Calculations on monoclinic YAgSeTe (#12) with DFT-r2SCAN yield a cell volume per atom of 27.3 Å^3/atom.
Calculations on Hf2WTiC4 (R3m) with PET-OMat-S (machine-learned potential) yield an E_form of -0.71 eV/atom.
Calculations on substitutional Se on the O site (site 1 of 2) in orthorhombic silica (#72) (with 8.33% selenium) with DFT-HSE06 yield a length of lattice vector a of 5.417 Å, a lattice parameter b of 10.95 Å, a c of 8.987 Å, a ⟨dNN⟩ (dopant site, 2-fold coordination) of 2.213 Å and a volume change per atom of 8.783 %.
With EAM (force field), we obtain for orthorhombic FePd6Au5 (#65) a cell volume per atom of 15.4 Å^3/atom.
With optB86b-vdW, we obtain for a freestanding sheet of monoclinic WMoSSe3 (#10) (1L) (remark: doubtful) an E_vac − E_VBM of 5.37 eV.
Calculations on AgNiPtO4 (Imma) with DFT-r2SCAN yield a length of lattice vector a of 5.767 Å, a lattice parameter b of 6.334 Å and a c of 8.986 Å.
Calculations on the (10-10) surface of FeNiGe (P63/mmc) (10.4 Å film) with optB88-vdW (remark: not the ground state) yield an electron work function of 4.87 eV.
Calculations on MgCu2O3 (Pmmn) with MS-PBEl yield a D(E) averaged from about 0.4 eV below to about 0.4 eV above EF of 0.364 states/eV per atom.
With WC, we obtain for the (010) surface of Ba2GaSnAs (P21/m) (6.9 Å film) (remark: doubtful: the gap is so narrow that the bands may be crossed or inverted) a calculated smallest direct gap of 0.079 eV.
Calculations on orthorhombic Mg5Rh6Sn(010) (#65) (d_slab = 13.1 Å) with r²SCAN+D3(BJ) yield a calculated band gap Eg of 0.00 eV.
With HSE12s, we obtain for IrNi5Zn6 (Cmmm) a D(E) averaged from about 0.4 eV below to about 0.4 eV above EF of 0.257 states/eV per atom.
With DFT-r2SCAN, we obtain for trigonal GaAlPAs (#156) a calculated band gap Eg of 1.53 eV.
With DFT-PBEsol, we obtain for the (11-20) surface of InGa2AlP4 (P3m1) (3.9 Å film) a calculated band gap Eg of 1.95 eV.
Calculations on rhombohedral GdZnPO(11-20) (#166) (d_slab = 9.7 Å) with DFT-HSE06 yield a maximum site-projected spin moment of 6.853 μB.
Calculations on substitutional Ga on the Sn site in tetragonal Au4In2SnSb (#139) (1-in-4 replacement) with MACE-MPA-0 (machine-learned potential) yield a substitutional energy of 0.08 eV.
With DFT-r2SCAN, we obtain for tetragonal Ag2Cu7(110) (#139) (d_slab = 7.7 Å) a surface energy σ of 1.44 J/m².